| compound | system | functional | remark | result |
|---|---|---|---|---|
| (0001) surface of ruthenium with all fcc hollow sites occupied by hydrogen atoms | reaction MoCl5 → MoCl4* + Cl*, 1.01 nm² of surface per supercell | rev-vdW-DF2//r²SCAN+rVV10 | not checked against measurements | reaction energy from the separated reactants to the adsorbed products, with the surface annealed -0.68 eV |
| a-Si2N2O with mixed termination (1.7 NH2 + 3.4 OH + 3.4 NH per nm²) | reaction N-H* + MoOCl4 → N-MoOCl3* + HCl, 1.18 nm² of surface per supercell | r²SCAN+rVV10 | not checked against measurements; its edge-sharing tetrahedra may be unusually reactive; one patch of a glass that a learned potential made; other bonds change too; the slab has a lower form | ΔE, separated reactants → adsorbed products -0.46 eV; energy of the separated products relative to the separated reactants -0.17 eV; E_des of the gaseous product 0.29 eV |
| CH2CH(CH)O(ads) → CHCH(CH)O(ads) + H(ads) on the Ir(211) surface | - | optB88-vdW//rev-vdW-DF2 | not checked against measurements | reaction energy with each species adsorbed separately -0.33 eV |
| WF4(ads) → WF3(ads) + F(ads) on the W(110) surface | - | optB88-vdW//rev-vdW-DF2 | this method puts whole depositions too far uphill | reaction energy with each species adsorbed separately -0.24 eV |
| CH2NH2(ads) → CH2NH(ads) + H(ads) on the Cu(111) surface | - | rev-vdW-DF2 | not checked against measurements | reaction energy with each species adsorbed separately 0.11 eV |
| Al(C2H5)3I(a) → Al(C2H5)2I(a) + C2H5(a), Al3Sc(111), Al/Sc termination | - | r²SCAN+rVV10//rev-vdW-DF2 | this method puts whole depositions too far uphill; an adsorbate has partly split | reaction energy with each species adsorbed separately -0.83 eV |
| otherwise H-terminated Si(001)-(2×1) | reaction SiH2(g) → SiH2* (addition to dangling bonds; the Si atom bridges the two sites) at the two atoms of one dimer (bare Si and bare Si), slab model with a 2.36 nm² lateral cell | HSE06-D3(BJ)//r²SCAN+rVV10 with a ωB97M-V cluster correction | not checked against measurements; a structure isn't fully relaxed | overall reaction energy, from the separated reactants to the product -3.47 eV |
| the reaction Ta(CH3O)4* → Ta(CH3O)3* + CH3O* on Al-terminated Al3Ta(110) | - | RPBE//rev-vdW-DF2 | this method puts whole depositions too far uphill | reaction energy with each species adsorbed separately 0.22 eV |
| OH-terminated amorphous Al2O3 (7.2 OH nm⁻²) | reaction O-H* + HfCp2Cl2 → O-Hf(C5H5)Cl2* + CpH (HfCp2Cl2 = dichlorobis(cyclopentadienyl)hafnium), 1.11 nm² of surface per supercell | HSE06-D3(BJ)//r²SCAN+rVV10 | not checked against measurements; one patch of a glass that a learned potential made; the slab has a lower form | ΔE, separated reactants → adsorbed products -1.56 eV; energy of the separated products relative to the separated reactants -0.92 eV; E_des of the gaseous product 0.64 eV |
| the reaction CH2CHCHC* → CHCHCHC* + H* on Al-terminated γ-TiAl(110) | - | optB88-vdW//rev-vdW-DF2 | not checked against measurements | reaction energy with each species adsorbed separately -0.66 eV |
| elementary step SiHF2* + * → SiF2* + H* on tetragonal MoSi2(112) with Si termination | - | rev-vdW-DF2 | not checked against measurements | reaction energy with each species adsorbed separately -0.18 eV |
| bare (100) facet of TiC | etch step HCl(g) → Cl (on 1 Ti) + H (on 1 C) (HCl breaking its H-Cl bond), periodic surface cell, 1.21 nm² in area | RPBE//r²SCAN+rVV10 | not checked against measurements | reaction energy ΔE_r from the isolated reactants to the product -0.65 eV |
| OH-terminated amorphous HfO2 (6.7 OH nm⁻²) | reaction C2H3O2* + H2 → AcOH + H* at a full inhibitor layer of acetic acid (bound by AcOH + OH* → C2H3O2* + H2O; 6.7 per nm²), 1.19 nm² of surface per supercell | rev-vdW-DF2//r²SCAN+rVV10 | r2SCAN+rVV10 missed its lab check on layers' densities and losses; one patch of a glass that a learned potential made | ΔE, separated reactants → adsorbed products 1.73 eV; energy of the separated products relative to the separated reactants 2.29 eV; E_des of the gaseous product 0.56 eV |
| surface reaction SiF* + H* → HF* + Si* on the Mo(110) surface | - | RPBE//rev-vdW-DF2 | not checked against measurements | reaction energy with each species adsorbed separately 1.90 eV |
| cleavage of hydrogen from surface-bound CH3CH2CH2, with CH3CHCH2 and H both staying adsorbed, on TaSi2(10-12) terminated by silicon | - | RPBE//rev-vdW-DF2 | not checked against measurements | reaction energy with each species adsorbed separately 0.54 eV |
| OH-terminated amorphous Ta2O5 (4.7 OH nm⁻²) | reaction [C2H5O]* + Hf(NMe2)4 → NMe2* + [C2H5O]Hf(NMe2)3 (Hf(NMe2)4 = tetrakis(dimethylamido)hafnium) at a full inhibitor layer of ethanol (bound by EtOH + OH* → C2H5O* + H2O; 4.7 per nm²), less one molecule per cell,, 1.27 nm² of surface per supercell | optB88-vdW//r²SCAN+rVV10 | not checked against measurements; one patch of a glass that a learned potential made; the slab has a lower form | energy of the separated products relative to the separated reactants -0.14 eV |
| TiN (100), bare | reaction RuCp2 → C10H9Ru* + H* (by C-H scission, on the surface's metal atoms; RuCp2 = bis(cyclopentadienyl)ruthenium) at a full inhibitor layer of pyridine (bound by pyridine → C5H4N* + ½ H2; 4.5 per nm²), less one molecule per cell,, 1.78 nm² of surface per supercell | rev-vdW-DF2//r²SCAN+rVV10 | not checked against measurements; other bonds change too; the inhibitors move aside, over an unknown barrier | ΔE, separated reactants → adsorbed products 1.58 eV |
| reaction Ta(N(CH3)2)(NH2)* → Ta(N(CH3)2)(NH)* + H* on N-terminated ε-TaN(10-11) | - | rev-vdW-DF2 | this method puts whole depositions too far uphill | reaction energy with each species adsorbed separately -0.97 eV |
| bond scission in MoO2(HBr)NBr* to give MoO2NBr* and HBr* on a β-Mo2N(001) slab terminated by Mo and N atoms | - | r²SCAN+rVV10//rev-vdW-DF2 | this method puts whole depositions too far uphill | reaction energy with each species adsorbed separately -0.29 eV |
| bare (110) facet of NiAl | etch step Cl2(g) → 2 Cl (each on 1 Al and 2 Ni) (Cl2 breaking its Cl-Cl bond), periodic surface cell, 0.92 nm² in area | RPBE//r²SCAN+rVV10 | not checked against measurements | reaction energy ΔE_r from the isolated reactants to the product -2.84 eV |
| Si3H8 dissociation into SiH3SiH2 and SiH3 on the Si-terminated (011) surface of PtSi (lattice axes b < a < c) | - | rev-vdW-DF2 | not checked against measurements | reaction energy with each species adsorbed separately -1.57 eV |
| surface step RhCl* + H* → Rh* + HCl* on the Rh(111) surface | - | r²SCAN+rVV10//rev-vdW-DF2 | this method puts whole depositions too far uphill; the slab's lower magnetic state isn't used | reaction energy with each species adsorbed separately 1.70 eV |
| the reaction SiH4* → SiH3* + H* on Si-terminated C54-TiSi2(111) precovered with 7.3 Cl per nm² | 1.36 nm² cell | optB88-vdW//rev-vdW-DF2 | not checked against measurements; the surface itself rearranges; the layer rearranges into a lower form than its reference; an adsorbed state may be short-lived; the layer has a lower arrangement that the search missed; may include a further rebuilding of the surface | reaction energy with each species adsorbed separately -0.51 eV |
| the reaction Ni(CH2CCH2)(Cp)* → Ni(Cp)* + CH2CCH2* on Si-terminated NiSi2(111) | - | RPBE//rev-vdW-DF2 | this method puts whole depositions too far uphill | reaction energy with each species adsorbed separately -0.64 eV |